Calculated properties

barium magnesium fluoride Ba2Mg3F10 in C2/m, (11-1) surface plane; DFT (r2SCAN); E_surf 0.7 J/m^2
palladium copper antimonide Pd12Cu6Sb in R-3, (11-20) surface plane; DFT (r2SCAN); E_surf 1.6 J/m^2